Calculated properties

1. chalcopyrite ZnSiAs2, bands: r2scan, direction: fastest, kelvin: 300, field: 100, length: 50: Monte Carlo on r²SCAN's valleys peak drift velocity v_p of electrons 0.76 10⁷ cm/s, applied field needed to bring electrons to 90% of their highest drift velocity 67 kV/cm, (v_peak − v_d(2E_peak))/v_peak for electrons 9 %, electron v_d (100 kV/cm) 0.75 10⁷ cm/s, average electron energy at 100 kV/cm 0.211 eV, electron v_avg from x = 0 to 50 nm under an applied field of 100 kV/cm 0.83 10⁷ cm/s
2. Hg3BeS4 (space group I-42m, #121), bands: hse06, direction: fastest, kelvin: 300, field: 100, length: 50, screening: 0.05: ensemble Monte Carlo (on r²SCAN's valleys corrected by HSE06, with an input set by hand) (remark: with an input chosen by hand) peak drift velocity v_p of electrons 1.95 10⁷ cm/s, applied field needed to bring electrons to 90% of their highest drift velocity 24 kV/cm, threshold field E_th for peak electron velocity 33 kV/cm, (v_peak − v_d(2E_peak))/v_peak for electrons 29 %, electron v_d (100 kV/cm) 1.08 10⁷ cm/s, average electron energy at 100 kV/cm 1.090 eV